Ru(hfac)2(CO)2 adsorbed on Ru(0001) precovered with 15.7 Zn per nm², 1.59 nm² cell, hfac: hexafluoroacetylacetonate by rev-vdW-DF2 → q_ads (Bader) -0.13 e, adsorption-induced work function shift Δφ -0.01 eV, harmonic ν_max of the adsorbate 3160 1/cm
Al(N(CH3)2)3 adsorbed on Al-terminated θ-CuAl2(001) precovered with 2.2 Me-amd per nm², 1.83 nm² cell, Me-amd: N,N'-dimethylacetamidinate by rev-vdW-DF2 (remark: the layer rearranges into a higher form than its reference, and a lower one may exist; the layer has a lower arrangement that the search missed) → q_ads (Bader) -0.93 e, adsorption-induced work function shift Δφ 0.01 eV, harmonic ν_max of the adsorbate 3024 1/cm
PH2 adsorbed on Rh(100) by rev-vdW-DF2 → q_ads (Bader) 0.15 e, work function change upon adsorption at one adsorbate per 1.16 nm² -0.30 eV, harmonic ν_max of the adsorbate 2317 1/cm